According to r2SCAN, Ta5Cr4Fe (space group P4/mmm) has a NN Ta–Fe separation of 2.66 angstrom and a NN Ta–Cr separation of 2.67 angstrom.
At the r²SCAN shifted to the HSE06 gap level, KFePt3O8 (space group Cm) shows a principal index of refraction at λ = 589 nm with vibration direction 5° from c of 2.50, a refractive index at 589 nm nearly normal to the bc plane of 2.62 and a RI at 589 nm (along b) of 2.73.
According to r2SCAN, ZrCo4In (space group F-43m) has a V/N of 14.0 Å³ per atom.
According to r²SCAN+rVV10, RuC3O3Br2 (space group C2/m) has an elastic shear modulus of 5.9 GPa, a Young's modulus of 15.3 GPa, a transverse contraction ratio of 0.30, a D_calc of 3.37 g/cm³, a modulus of hydrostatic compression of 13.0 GPa and a universal elastic anisotropy index of 0.89.
According to r²SCAN+U, AcFeHfO5 (space group C2/c) has a size of the Hf NMR quadrupolar coupling CQ of 2254 MHz and a position of the highest-frequency peak in the hafnium NQR spectrum of 477 MHz.
At the r²SCAN+rVV10 level, La4GeTe3 (space group Cmmm) shows a NN La–Ge separation of 3.06 angstrom and a NN La–Te separation of 3.22 angstrom.
According to r²SCAN+rVV10, C28H22Cl4N2Pt (space group P-1) has a mean atoms-in-molecules (AIM) basin volume for N of 16.9 Å³, a mean atoms-in-molecules (AIM) basin volume for H of 6.8 Å³, a mean atoms-in-molecules (AIM) basin volume for Pt of 13.5 Å³, a mean atoms-in-molecules (AIM) basin volume for C of 11.1 Å³ and a mean atoms-in-molecules (AIM) basin volume for Cl of 29.8 Å³.
According to r²SCAN+rVV10 shifted to the HSE06 gap, Tl2CmP2S7 (space group C2/m) has a n∞ of 2.42, an ion-clamped dielectric constant of 5.87, an index of refraction n for 589 nm light of 2.55, a Δn(λ → ∞) of 0.120, a 589 nm birefringence of 0.136 and an Abbe number Vd of 15.
According to r²SCAN+rVV10, CsLuS2 (space group R-3m) has a bulk modulus B0 of 50 GPa.
At the GW (G0W0@r²SCAN) level, SrZrN2 (space group R-3m) shows a calculated lowest direct bandgap of 1.68 eV, a quasiparticle residue at the top of the valence band of 0.74, a quasiparticle residue at the bottom of the conduction band of 0.79, a calculated band gap with SOC of 1.13 eV and a calculated direct band gap with SOC of 1.66 eV.
According to r2SCAN, Ca2Au3Sn2 (space group R-3m) has a L* (CIELAB colour) of 82, a CIELAB a* (+ red, − green) of -1, a CIELAB b* of -1 and a chroma (C*ab) of 1.
At the r²SCAN+rVV10 level, RbNiPaTe3 (space group P21/m) shows a Ni atomic magnetic moment μ(Ni) of -0.22 μB and a Pa atomic magnetic moment μ(Pa) of 0.30 μB.